Computed values

compound & space group & system & functional & mean specific surface energy [J/m2] & azimuthally averaged mean surface stress (tensile > 0) [N/m] \\
\hline
ScCo6Ge6 & P-62m & (10-11) surface, ending in half a plane of Sc over Ge & r²SCAN & 1.58 & 1.4 \\
(10-11) Al1 C1 Cr2 surface & R3m, #160 & Cr-terminated, with C beneath and, on the other side, Cr-terminated, with Al beneath & r²SCAN & 2.42 & 0.5 \\